## monoclinic zirconia, point defect $\mathrm{Se_{O}}$, on O bonded to 3 Zr at 2.09 Å on average, magnetization 0 μB per cell at charge +8 and 1 μB per cell at charge +7
r2SCAN results
remark: it has rearranged away from the named sites; one charge is never the lowest (negative U); an unsure charge correction; from an extrapolated curve; such barriers missed their lab check, and real ones can be far lower
Marcus capture barrier (electron capture at charge +8): 0.69 eV

## regular Al-O bond near the a-Al$_2$O$_3$/a-SiO$_2$ interface, 0.6 Å into the amorphous Al2O3 from interface 1, total charge 0, reaction: among the atoms of Al-O + HF, a step that breaks Al-O, Al-O, Al-F and O-H and forms Al-F, Al-F, O-H and O-H
RPBE results
remark: one path at one site in one model; a more direct path may be much lower; not checked against measurements
energy of the transition state relative to the neutral site alone and HF in the gas: 2.12 eV